Calculations on the reaction RuCp2 → C10H9Ru* + H* (by C-H scission; RuCp2 = bis(cyclopentadienyl)ruthenium) at a full inhibitor layer of ethanol (bound by EtOH → C2H5O* + ½ H2; 5.7 per nm²) on pristine Ru(0001) (1.57 nm² surface unit cell) with rev-vdW-DF2//r2SCAN+rVV10 (remark: not checked against measurements; the inhibitors move aside, over an unknown barrier) yield a reaction energy (from the separated reactants to the adsorbed products) of 0.41 eV.